Simulation summary

## Zn3HgS4 [Pm, no. 6], +3% biaxial strain parallel to (010), zero out-of-plane strain
DFT (PBEsol) results
lowest q = 0 optical phonon frequency ν_opt (minus sign if imaginary): 37.04 1/cm

## Al3Ga2P4As [R3m, no. 160]
MACE-MPA-0 (machine-learned potential) results
lowest q = 0 optical phonon frequency ν_opt (minus sign if imaginary): 56.04 1/cm

## AlAgGe [F-43m, no. 216]
MACE-MPA-0 (machine-learned potential) results
lowest q = 0 optical phonon frequency ν_opt (minus sign if imaginary): 103.7 1/cm

## VNb4RuN6 [P3m1, no. 156]
MACE-MPA-0 (machine-learned potential) results
lowest q = 0 optical phonon frequency ν_opt (minus sign if imaginary): -59.53 1/cm